First-principles data

ordered Hf0.6Ti0.4N (C2/m), +1.5% (100) biaxial strain by DFT (PBE) => largest Hf–ligand distance in the first coordination shell 2.281 Å, lattice strain perpendicular to the (100) planes -1.099 %
PtAgRu3 (R3m) by DFT (PBE) => V/N 15 Å^3/atom
RuCo2TiSi8 (P4/mmm) by SevenNet-l3i5 (machine-learned potential) => bulk modulus K 143 GPa
rocksalt potassium fluoride, +2.4% (001) biaxial strain by PBEsol+D3(BJ) => minimum optical phonon frequency ω_min at the Γ point (imaginary modes negative) 164.3 cm⁻¹
Ta3Mo (P4/mmm), -2.25% (001) biaxial strain by PET-OMAD-S (machine-learned potential) => energy difference ΔE with respect to the unstrained lattice 11.18 meV atom⁻¹, half-trace of the in-plane stress tensor (compression negative) -5.209 GPa
Sr3Pb3Nb4S16 (C2/m) by DFT (PBEsol) => E_form -1.0 eV/atom
Li2TaAsO6 (R3) by DFT (PBE) => E_form -2.1 eV/atom
Bi2Te2S (R-3m), +2.4% (0001) biaxial strain by PBEsol+D3(BJ) => energy difference ΔE with respect to the unstrained lattice 7.729 meV atom⁻¹, half-trace of the in-plane stress tensor (compression negative) 1.710 GPa